Computed values

We ran r²SCAN on Fe4 Zn1 [I4/m] and found that its electric field gradient (EFG) Vzz at iron nuclei is 3.79 ×10²¹ V/m², its Fe quadrupolar asymmetry parameter ηQ is 0.45, its electric field gradient (EFG) Vzz at zinc nuclei is 1.36 ×10²¹ V/m², its Zn quadrupolar asymmetry parameter ηQ is 0.00, its modulus of the zinc nuclear quadrupole coupling e²Qq/h is 4.02 MHz and its frequency of the uppermost Zn NQR line is 1.21 MHz.
We ran r2SCAN with spin–orbit coupling on O12 Pt1 Sr4 Ti3 [P4/m] and found that its spin-splitting energy ΔE (VB) is 0.00 meV, its coefficient α of the SOC-induced valence-band spin splitting is 0.00 eV Å, its conduction-band spin splitting Δc is 0.00 meV and its CB spin-splitting coefficient α is 0.00 eV Å.